{"compound": "Mn-Au-Sn compound MnAu2Sn", "space_group": "No. 225", "method": "PBEsol+SOC", "magnetic moment [μB/atom]": 1.04}
{"compound": "SrFeSb2O6", "space_group": "R3", "system": "on the lattice of CaFeSb2O6", "method": "AK13", "magnetic moment [μB/atom]": 0.40}